DFT results

SevenNet-0 (machine-learned potential) gives orthorhombic Cu₂POF₅ [Imm2, No. 44] a mean atomic volume of 15.1 Å³ per atom.
r²SCAN gives cubic PtMoHf₂ [Fm-3m, No. 225] a mean atomic volume of 17.8 Å³ per atom.